Computed values

Crystal, System, Theory, Remark, Result
Si dangling bond back-bonded to three N atoms near the interface of Si₃N₄ on the polar faces of GaN, "5.1 Å into the amorphous Si3N4 from interface 2, the N face, (000-1), of GaN against Si3N4, total charge 0, reaction: Si-H + HF → Si-F + H2", r2SCAN+rVV10, one path at one site in one model; not checked against measurements, "energy of the initial state with respect to a lone neutral passivated site and a free HF molecule -0.17 eV; E_TS − [E(neutral passivated site) + E(HF, gas)] 1.52 eV; energy of the final configuration relative to an isolated uncharged passivated centre and one HF molecule in vacuum 0.84 eV; reaction energy for infinitely separated reactants and products -1.39 eV"
beta-Si₃N₄, "N_{Si} center, charge 0, spin 1/2, about C1 symmetry, nucleus: Si with 4 N at 1.71 to 1.79 Å, 2.8 Å from the atom with the most spin", r2SCAN on HSE06 geometries, -, spin density integrated over the atom's Voronoi cell 0.008 electrons